Calculated properties

Compound, Space group, Case, Functional, Remark, Isotropic part of the ⁷⁵As hyperfine interaction [MHz], "b(⁷⁵As) (anisotropic hf term, A∥ = a + 2b) [MHz]"
zinc-blende GaAs, F-43m, "N on As's site next to a vacancy of Ga, charge -1, spin 1, about Cs symmetry, nucleus: As with 4 Ga at 2.45 to 2.48 Å, 4.08 Å from the atom with the most spin, mean of 2 alike", HSE, the isotropic part lacks core polarization; in a test radical the isotropic part was over 25% off the all-electron value, 10.0, 8.66